First-principles data

## TaW2 in I4/mmm, V substituting for W, 1 in 18
DFT (r2SCAN) results
lattice constant a: 3.192 Å
lattice constant c: 9.646 Å
mean distance from the doped site to its 8 nearest neighbours: 2.751 Å
change in volume per atom: -0.497 %

## monoclinic In2Te5 in C2/m, no. 12
HSE06+D3 results
lattice constant a: 13.86 Å
lattice constant b: 4.312 Å
lattice constant c: 10.11 Å
density: 5.814 g/cm³
mean distance to the nearest neighbour: 2.804 Å
β of the conventional cell: 124.9 °

## A15 V3Pt in Pm-3n, Ru substituting for V, 1 in 24
DFT (r2SCAN) results
lattice constant a: 4.785 Å
mean distance from the doped site to its 14 nearest neighbours: 2.786 Å
change in volume per atom: 0.063 %

## In5P4Sb in I-4m2, S substituting for P (site 2 of 2), 25% S
DFT (r2SCAN) results
lattice constant a: 4.359 Å
lattice constant c: 29.72 Å
mean distance from the doped site to its 4 nearest neighbours: 2.633 Å
change in volume per atom: 2.805 %

## orthorhombic AsCoTi in Pnma, no. 62, substitutional Zr impurity at the Ti site, site fraction 1/8
DFT (PBEsol) results
lattice constant a: 6.191 Å
lattice constant b: 3.681 Å
lattice constant c: 6.997 Å
mean distance from the doped site to its 11 nearest neighbours: 2.763 Å
change in volume per atom: 1.716 %

## hexagonal AuCu3 in P63/mmc, no. 194, substitutional Co impurity at the Cu site, site fraction 1/18
DFT (r2SCAN) results
lattice constant a: 5.282 Å
lattice constant c: 4.321 Å
mean distance from the doped site to its 12 nearest neighbours: 2.640 Å
change in volume per atom: 0.167 %

## hexagonal P3Ti5 in P63/mcm, no. 193
DFT (r2SCAN) results
lattice constant a: 7.263 Å
lattice constant c: 5.049 Å
experiment: a = 7.223, c = 5.094 Å (Mn5Si3 type, single crystal)

## Ti3Mo2Co in P4/mmm
DFT (r2SCAN) results
lattice constant a: 3.099 Å
lattice constant c: 9.325 Å

## ReS4W, substitutional I impurity at the S site (site 3 of 4) in a sheet, site fraction 1/24
DFT (r2SCAN) results
lattice constant a: 6.543 Å
lattice constant b: 6.457 Å
height between the outermost atoms: 3.555 Å
mean distance from the doped site to its 3 nearest neighbours: 2.862 Å
change in area per atom: 1.155 %

## RuPtAl2 in P4/mmm, Pd substituting for Pt, 1 in 8
DFT (r2SCAN) results
lattice constant a: 4.183 Å
lattice constant c: 3.108 Å
mean distance from the doped site to its 8 nearest neighbours: 2.604 Å
change in volume per atom: -0.068 %

## tetragonal Pd9Ti2Y in P4/mmm, no. 123, substitutional Pt impurity at the Pd site (site 4 of 4), site fraction 1/18
DFT (r2SCAN) results
lattice constant a: 3.964 Å
lattice constant c: 11.87 Å
mean distance from the doped site to its 12 nearest neighbours: 2.815 Å
change in volume per atom: 0.123 %

## Na2TeO3 in P21/c
hybrid DFT (HSE06) results
lattice constant a: 4.960 Å
lattice constant b: 10.30 Å
lattice constant c: 6.885 Å